rhombohedral TiTaCN [#160] by SCAN → density of states N(E) averaged over approximately E_F ± 0.4 eV 0.322 states/eV per atom
orthorhombic CeNi₂GaAs [#42] by r2SCAN+rVV10+SOC → density of states N(E) averaged over approximately E_F ± 0.4 eV 1.473 states/eV per atom
trigonal ordered NbWS₂.₅Se₁.₅ [#156], P-on-S substitution (PS) (site 1 of 5), 1 in every 15 substituted by GFN1-xTB (tight binding) → density of states N(E) averaged over approximately E_F ± 0.4 eV 0.597 states/eV per atom
cubic YCuZn₂ [#225] by rSCAN → density of states N(E) averaged over approximately E_F ± 0.4 eV 0.347 states/eV per atom
β-tin-type indium(III) antimonide [#119], Hg-on-In substitution (HgIn), 6.25% Hg-doped, under -1% (001) epitaxial strain by BLYP → density of states N(E) averaged over approximately E_F ± 0.4 eV 0.417 states/eV per atom
hexagonal SrCuSb [#194], neutral vacant Sr site (VSr), calculated in a cell of 24 atoms by r2SCAN → density of states N(E) averaged over approximately E_F ± 0.4 eV 0.295 states/eV per atom
infinite-layer CaCuO₂, Sb-on-Ca substitution (SbCa), 1 in every 8 substituted by PBEsol → density of states N(E) averaged over approximately E_F ± 0.4 eV 0.175 states/eV per atom
YCBr, nanosheet by PBE → density of states N(E) averaged over approximately E_F ± 0.4 eV 0.257 states/eV per atom
trigonal ordered PtS₀.₅Se₁.₅ [#156], Sb-on-Se substitution (SbSe) (site 3 of 3), 16.7% Sb substitution by r2SCAN+SOC → density of states N(E) averaged over approximately E_F ± 0.4 eV 0.239 states/eV per atom
TiHf3NbC5 [Cm], neutral C vacancy (site 4 of 5), 30-atom cell by SCAN → density of states N(E) averaged over approximately E_F ± 0.4 eV 0.231 states/eV per atom
hexagonal HfWN₂ [#187] by r2SCAN → density of states N(E) averaged over approximately E_F ± 0.4 eV 0.242 states/eV per atom
rhombohedral ZrTa₄C₅ [#166] by r2SCAN+SOC → density of states N(E) averaged over approximately E_F ± 0.4 eV 0.282 states/eV per atom
cubic Ba₂ZrTaO₆ [#225], neutral vacant Ta site (VTa), calculated in a cell of 40 atoms by PBEsol (remark: doubtful) → density of states N(E) averaged over approximately E_F ± 0.4 eV 0.112 states/eV per atom
rhombohedral ZnSnBi₂ [#160], neutral vacant Sn site (VSn), calculated in a cell of 28 atoms by WC → density of states N(E) averaged over approximately E_F ± 0.4 eV 0.372 states/eV per atom
beta-ditantalum nitride, neutral vacant Ta site (VTa), calculated in a cell of 27 atoms by PBE → density of states N(E) averaged over approximately E_F ± 0.4 eV 0.360 states/eV per atom
tetragonal Si₄C [#119] by PBEsol → density of states N(E) averaged over approximately E_F ± 0.4 eV 0.122 states/eV per atom